Calculated properties

| Compound | Symmetry | Theory | Result |
|---|---|---|---|
| KMnPuCl6 | P-31c, No. 163 | r2SCAN+U+rVV10 | electron density of states mass 22 m_e; effective density of conduction states at 300 K 2.6e+21 per cm³; distance to the next conduction band of its spin 0.09 eV; hole density of states mass 25 m_e; effective density of valence states at 300 K 3.1e+21 per cm³; distance to the next valence band of its spin 0.06 eV |
| CuGaCl4 | Pna21, No. 33 | r2SCAN | electron density of states mass 0.53 m_e; effective density of conduction states at 300 K 9.7e+18 per cm³; distance to the next conduction band 0.46 eV; hole mass 30 m_e; hole density of states mass 20 m_e; effective density of valence states at 300 K 2.2e+21 per cm³ |
| SiO2 | Ia-3d | r2SCAN | electron density of states mass 0.55 m_e; effective density of conduction states at 300 K 1e+19 per cm³; distance to the next conduction band 2.56 eV; hole mass 7.7 m_e; hole density of states mass 22 m_e; effective density of valence states at 300 K 2.5e+21 per cm³ |
| Li2TcF7 | C2/c, No. 15 | r2SCAN | electron density of states mass 26 m_e; effective density of conduction states at 300 K 3.2e+21 per cm³; distance to the next conduction band of its spin 0.00 eV; hole mass 36 m_e; hole density of states mass 19 m_e; effective density of valence states at 300 K 2e+21 per cm³ |
| SrCuScSe3 | Cmcm | r2SCAN | electron density of states mass 0.86 m_e; effective density of conduction states at 300 K 2e+19 per cm³; distance to the next conduction band 0.16 eV; hole mass 0.63 m_e; hole density of states mass 0.76 m_e; effective density of valence states at 300 K 1.7e+19 per cm³ |
| MgCdTeSe | R3m, No. 160 | r2SCAN+rVV10 | electron density of states mass 0.16 m_e; effective density of conduction states at 300 K 1.7e+18 per cm³; distance to the next conduction band 1.38 eV; hole mass 0.65 m_e; hole density of states mass 1.7 m_e; effective density of valence states at 300 K 5.5e+19 per cm³ |
| BaAg2ZrBr8 | P-1, No. 2 | r2SCAN+rVV10 | electron density of states mass 2.7 m_e; effective density of conduction states at 300 K 1.1e+20 per cm³; distance to the next conduction band 0.05 eV; hole mass 3.7 m_e; hole density of states mass 5.6 m_e; effective density of valence states at 300 K 3.3e+20 per cm³ |
| Zn2NpO2(PO4)2 | C2/m | r2SCAN | electron density of states mass 9.0 m_e; effective density of conduction states at 300 K 6.8e+20 per cm³; distance to the next conduction band of its spin 0.15 eV; distance to the conduction bottom of the other spin 0.25 eV; hole density of states mass 29 m_e; effective density of valence states at 300 K 3.8e+21 per cm³ |
| Rb2Ce2MgS6 | C2/m, No. 12 | r2SCAN+rVV10 | electron density of states mass 27 m_e; effective density of conduction states at 300 K 3.4e+21 per cm³; distance to the next conduction band 0.00 eV; hole mass 3.5 m_e; hole density of states mass 8.3 m_e; effective density of valence states at 300 K 6e+20 per cm³ |
| BaZn2(BO3)2 | P-1, No. 2 | r2SCAN | electron density of states mass 0.51 m_e; effective density of conduction states at 300 K 9.2e+18 per cm³; distance to the next conduction band 2.26 eV; hole mass 3.8 m_e; hole density of states mass 7.1 m_e; effective density of valence states at 300 K 4.7e+20 per cm³ |
| Ba3ScB9O18 | P63/m, No. 176 | r2SCAN | electron density of states mass 24 m_e; effective density of conduction states at 300 K 3e+21 per cm³; distance to the next conduction band 0.00 eV; hole mass 5.7 m_e; hole density of states mass 10 m_e; effective density of valence states at 300 K 8.3e+20 per cm³ |
| Rb3Mn2I2Br5 | I4/mmm, No. 139 | r2SCAN+U+rVV10 | electron density of states mass 0.48 m_e; effective density of conduction states at 300 K 8.4e+18 per cm³; distance to the next conduction band of its spin 0.11 eV; hole mass 2.6 m_e; hole density of states mass 3.8 m_e; effective density of valence states at 300 K 1.8e+20 per cm³ |
| SrLaPSe | R3m, No. 160 | r2SCAN+rVV10 | electron density of states mass 1.0 m_e; effective density of conduction states at 300 K 2.7e+19 per cm³; distance to the next conduction band 1.85 eV; hole mass 0.99 m_e; hole density of states mass 1.5 m_e; effective density of valence states at 300 K 4.6e+19 per cm³ |
| C8H24N4P4 | I41/a, No. 88 | r2SCAN+rVV10 | electron density of states mass 0.64 m_e; effective density of conduction states at 300 K 1.3e+19 per cm³; distance to the next conduction band 0.69 eV; hole mass 5.0 m_e; hole density of states mass 5.8 m_e; effective density of valence states at 300 K 3.5e+20 per cm³ |
| Ba3Co2RuO9 | Cm, No. 8 | r2SCAN+U | electron density of states mass 16 m_e; effective density of conduction states at 300 K 1.7e+21 per cm³; distance to the next conduction band of its spin 0.16 eV; hole mass 30 m_e; hole density of states mass 16 m_e; effective density of valence states at 300 K 1.6e+21 per cm³ |
| Gd4ZrO4Se4 | C2/m, No. 12 | r2SCAN | electron density of states mass 1.1 m_e; effective density of conduction states at 300 K 2.8e+19 per cm³; distance to the next conduction band of its spin 1.08 eV; hole mass 1.7 m_e; hole density of states mass 5.0 m_e; effective density of valence states at 300 K 2.8e+20 per cm³ |
| TlBiSeS | R3m, No. 160 | r2SCAN+rVV10 | electron density of states mass 0.17 m_e; effective density of conduction states at 300 K 1.7e+18 per cm³; distance to the next conduction band 1.35 eV; hole mass 0.21 m_e; hole density of states mass 0.20 m_e; effective density of valence states at 300 K 2.2e+18 per cm³ |
| KBr2Cl | Cm, No. 8 | r2SCAN+rVV10 | electron density of states mass 3.3 m_e; effective density of conduction states at 300 K 1.5e+20 per cm³; distance to the next conduction band 3.48 eV; hole mass 2.5 m_e; hole density of states mass 3.0 m_e; effective density of valence states at 300 K 1.3e+20 per cm³ |
| C4H8CuF2N2O2 | P21/c, No. 14 | r2SCAN+rVV10 | electron density of states mass 20 m_e; effective density of conduction states at 300 K 2.3e+21 per cm³; distance to the next conduction band of its spin 0.99 eV; hole mass 3.3 m_e; hole density of states mass 8.4 m_e; effective density of valence states at 300 K 6.1e+20 per cm³ |
| Sr2ZnSbAs | P21/m | r2SCAN+rVV10 | electron density of states mass 1.7 m_e; effective density of conduction states at 300 K 5.6e+19 per cm³; distance to the next conduction band 0.00 eV; hole mass 0.23 m_e; hole density of states mass 0.36 m_e; effective density of valence states at 300 K 5.3e+18 per cm³ |
| TiRuF6 | R-3 | r2SCAN+U | electron density of states mass 8.2 m_e; effective density of conduction states at 300 K 5.9e+20 per cm³; distance to the next conduction band 0.00 eV; hole mass 6.6 m_e; hole density of states mass 16 m_e; effective density of valence states at 300 K 1.6e+21 per cm³ |
| Li3As11 | Cm, No. 8 | r2SCAN | electron density of states mass 0.29 m_e; effective density of conduction states at 300 K 4e+18 per cm³; distance to the next conduction band 0.56 eV; hole mass 0.66 m_e; hole density of states mass 0.64 m_e; effective density of valence states at 300 K 1.3e+19 per cm³ |
| γ-Ni2SiO4 | - | r2SCAN+U | electron density of states mass 5.0 m_e; effective density of conduction states at 300 K 2.8e+20 per cm³; distance to the next conduction band of its spin 0.05 eV; hole mass 2.1 m_e; hole density of states mass 2.4 m_e; effective density of valence states at 300 K 9.4e+19 per cm³ |
| Sb2P5O16 | Pc, No. 7 | r2SCAN | electron density of states mass 3.5 m_e; effective density of conduction states at 300 K 1.6e+20 per cm³; distance to the next conduction band of its spin 0.00 eV; distance to the conduction bottom of the other spin 3.81 eV; hole mass 6.6 m_e; hole density of states mass 4.5 m_e |
| Ca2SeCl2 | R-3m | r2SCAN+rVV10 | electron density of states mass 2.1 m_e; effective density of conduction states at 300 K 7.6e+19 per cm³; distance to the next conduction band 1.32 eV; hole mass 1.5 m_e; hole density of states mass 3.8 m_e; effective density of valence states at 300 K 1.8e+20 per cm³ |
| NaGdTe2 | R-3m | r2SCAN+rVV10 | electron density of states mass 0.93 m_e; effective density of conduction states at 300 K 2.3e+19 per cm³; distance to the next conduction band of its spin 0.30 eV; hole mass 0.65 m_e; hole density of states mass 1.2 m_e; effective density of valence states at 300 K 3.1e+19 per cm³ |
| AgI3O8 | Pnc2 | r2SCAN | electron density of states mass 1.7 m_e; effective density of conduction states at 300 K 5.8e+19 per cm³; distance to the next conduction band 0.00 eV; hole mass 15 m_e; hole density of states mass 13 m_e; effective density of valence states at 300 K 1.2e+21 per cm³ |
| SrCoWO6 | C2, No. 5 | r2SCAN+U | electron density of states mass 14 m_e; effective density of conduction states at 300 K 1.4e+21 per cm³; distance to the next conduction band of its spin 0.17 eV; hole mass 4.5 m_e; hole density of states mass 3.5 m_e; effective density of valence states at 300 K 1.7e+20 per cm³ |
| C19H11NO3 | P-1, No. 2 | r2SCAN+rVV10 | electron density of states mass 5.3 m_e; effective density of conduction states at 300 K 3.1e+20 per cm³; distance to the next conduction band 0.01 eV; hole mass 11 m_e; hole density of states mass 9.4 m_e; effective density of valence states at 300 K 7.2e+20 per cm³ |
| Fr2AuBr | R-3m, No. 166 | r2SCAN+rVV10 | electron density of states mass 0.37 m_e; effective density of conduction states at 300 K 5.7e+18 per cm³; distance to the next conduction band 2.24 eV; hole mass 2.9 m_e; hole density of states mass 7.9 m_e; effective density of valence states at 300 K 5.5e+20 per cm³ |
| FeP3O11 | C2/c, No. 15 | r2SCAN+U | electron density of states mass 38 m_e; effective density of conduction states at 300 K 5.8e+21 per cm³; distance to the next conduction band of its spin 0.00 eV; hole mass 23 m_e; hole density of states mass 15 m_e; effective density of valence states at 300 K 1.5e+21 per cm³ |
| Ca2Ni3O8 | C2/m, No. 12 | r2SCAN+U | electron density of states mass 6.0 m_e; effective density of conduction states at 300 K 3.7e+20 per cm³; distance to the next conduction band 0.17 eV; hole mass 3.0 m_e; hole density of states mass 6.4 m_e; effective density of valence states at 300 K 4.1e+20 per cm³ |